Computed values

Within r2SCAN+rVV10, CuSbS2(001) with an AgCu2PS4(010) overlayer is found to have a work of separation of 0.726 J/m², a minimum distance across the interface d_min of 2.28 Å and an interface dipole potential of 0.0226 eV.

Na2Se(111) with a SrS(100) overlayer was studied in r2SCAN+rVV10, where its work of separation equals 0.485 J/m², its minimum distance across the interface d_min equals 2.72 Å and its interface dipole potential equals 0.326 eV.

Within r2SCAN+rVV10, hexagonal MoS2(0001) with a GaAs(110) overlayer is found to have a work of separation of 0.262 J/m², a minimum distance across the interface d_min of 3.41 Å and an interface dipole potential of -0.125 eV.

C2/m Gd3BiO3(100) on Fd-3m Ge(110), fit 3 was studied in r2SCAN+rVV10, where its work of separation equals 1.19 J/m², its minimum distance across the interface d_min equals 2.86 Å and its interface dipole potential equals -1.20 eV.

Cu(111) on top of Ta-terminated Ta2N(0001) was studied in r2SCAN+rVV10, where its work of separation equals 4.39 J/m², its work of adhesion (limited to the metal's work of cohesion) equals 3.71 J/m², its θ_c equals 0 ° and its metal–substrate distance equals 2.17 Å.

Within r2SCAN+rVV10, Ti5Al2C3(0001) with a HfSi(110) overlayer is found to have a work of separation of 3.52 J/m², a minimum distance across the interface d_min of 2.58 Å and a ΔΦ (HfSi relative to Ti5Al2C3) of -1.01 eV.

Pt2Ge(10-11) with a Li(100) overlayer was studied in r2SCAN+rVV10, where its work of separation equals 2.81 J/m², its minimum distance across the interface d_min equals 2.44 Å and its ΔΦ (Li relative to Pt2Ge) equals -2.04 eV.

cubic HfO2(111) with a NbAs(101) overlayer was studied in r2SCAN+rVV10 (remark: this method failed a lab check: work of separation), where its work of separation equals 1.37 J/m².

ZnGa2Se4(001) with a FePt(001) overlayer, coincidence cell 3 was studied in r2SCAN+rVV10 (remark: this method failed a lab check: work of separation), where its work of separation equals 2.66 J/m².

Ga2AsP(112) [zincblende (110)] with a Dy2O3(110) overlayer was studied in r2SCAN+rVV10, where its work of separation equals 1.55 J/m², its minimum distance across the interface d_min equals 1.90 Å and its interface dipole potential equals -2.51 eV.

Within r2SCAN+rVV10, TiAl(101) on ZrO2(110) (polar orthorhombic hafnia structure) (remark: this method failed a lab check: a work of adhesion's change between two substrates) is found to have a work of separation of 1.96 J/m², a work of adhesion (limited to the metal's work of cohesion) of 1.96 J/m² and a θ_c of 92.3 °.

TiSi(210) with a Mo2C(010) overlayer was studied in r2SCAN+rVV10, where its work of separation equals 4.21 J/m², its minimum distance across the interface d_min equals 2.11 Å and its ΔΦ (Mo2C relative to TiSi) equals -0.136 eV.

Si2N2O(110) with a KHoS2(10-14) overlayer was studied in r2SCAN+rVV10, where its work of separation equals 1.14 J/m², its minimum distance across the interface d_min equals 2.18 Å and its interface dipole potential equals -1.47 eV.

Bi2In4S9(001) with a SrTiO3(100) overlayer, coincidence cell 4 was studied in r2SCAN+rVV10, where its work of separation equals 1.04 J/m², its minimum distance across the interface d_min equals 2.46 Å and its interface dipole potential equals -0.139 eV.

Within r2SCAN+rVV10, PtP2(100) with a BaO(100) overlayer is found to have a work of separation of 1.08 J/m², a minimum distance across the interface d_min of 1.65 Å and an interface dipole potential of -4.17 eV.

Fm-3m Pd(100) on P4/nmm PaAs2(001) was studied in r2SCAN+rVV10, where its work of separation equals 3.80 J/m², its minimum distance across the interface d_min equals 2.61 Å and its ΔΦ (Pd relative to PaAs2) equals 0.558 eV.

Im-3m Ta(110) on R-3m YOF(0001) was studied in r2SCAN+rVV10 (remark: this method failed a lab check: work of separation), where its work of separation equals 0.603 J/m².

P63/mmc MgMoN2(10-10) on Fddd Ag2SO4(001), fit 2 was studied in r2SCAN+rVV10, where its work of separation equals 1.57 J/m², its minimum distance across the interface d_min equals 2.04 Å and its interface dipole potential equals -0.831 eV.

HfSiO4(110) with a ZrN(100) overlayer was studied in r2SCAN+rVV10 (remark: this method failed a lab check: work of separation), where its work of separation equals 1.12 J/m².

InGaO3(10-10) with an Y2SiO5(10-1) overlayer was studied in r2SCAN+rVV10, where its work of separation equals 1.21 J/m², its minimum distance across the interface d_min equals 1.88 Å and its interface dipole potential equals 1.01 eV.

Within r2SCAN+rVV10, CaCN2(01-12) with a Pb2O3(10-2) overlayer is found to have a work of separation of 0.719 J/m², a minimum distance across the interface d_min of 2.29 Å and an interface dipole potential of 0.655 eV.

Within r2SCAN+rVV10, I-42d AgAlS2(101) on F-43m InP(110) is found to have a work of separation of 0.941 J/m², a minimum distance across the interface d_min of 2.36 Å and an interface dipole potential of 0.417 eV.

Within r2SCAN+rVV10, CaSb2O6(10-11) with a TiAl3(101) overlayer, coincidence cell 3 (remark: this method failed a lab check: work of separation) is found to have a work of separation of 2.75 J/m².

Pnnm CaCl2(100) on P42/mnm SnO2(110) was studied in r2SCAN+rVV10, where its work of separation equals 1.14 J/m², its minimum distance across the interface d_min equals 2.21 Å and its interface dipole potential equals 0.186 eV.

Cmcm Pd3S(111) on Fm-3m Au(111) was studied in r2SCAN+rVV10, where its work of separation equals 2.70 J/m², its minimum distance across the interface d_min equals 2.67 Å and its ΔΦ (Pd3S relative to Au) equals -0.579 eV.

Si(110) with an Y6WO12(01-12) overlayer, coincidence cell 2 was studied in r2SCAN+rVV10, where its work of separation equals 1.70 J/m², its minimum distance across the interface d_min equals 1.70 Å and its interface dipole potential equals -2.29 eV.

Within r2SCAN+rVV10, CuBSe2(110) with a CaMg2N2(0001) overlayer is found to have a work of separation of 0.411 J/m², a minimum distance across the interface d_min of 2.84 Å and an interface dipole potential of -0.879 eV.

Within r2SCAN+rVV10, Pd20Te7(10-11) with a Na(111) overlayer is found to have a work of separation of 1.55 J/m², a minimum distance across the interface d_min of 2.75 Å and a ΔΦ (Na relative to Pd20Te7) of -2.24 eV.

Ru(0001) with a MnAl(001) overlayer, coincidence cell 3 was studied in r2SCAN+rVV10, where its work of separation equals 4.35 J/m² and its minimum distance across the interface d_min equals 2.42 Å.

Th3P4(100) with a SrS(100) overlayer was studied in r2SCAN+rVV10, where its work of separation equals 0.852 J/m², its minimum distance across the interface d_min equals 2.78 Å and its interface dipole potential equals -0.528 eV.

Within r2SCAN+rVV10, hexagonal BN(0001) with a NiMnSb(111) overlayer (remark: this method failed a lab check: work of separation) is found to have a work of separation of 0.400 J/m².

Within r2SCAN+rVV10, Bi2Se3(0001) with a Cu2ZnSiS4(010) overlayer is found to have a work of separation of 0.275 J/m², a minimum distance across the interface d_min of 3.35 Å and an interface dipole potential of -0.0367 eV.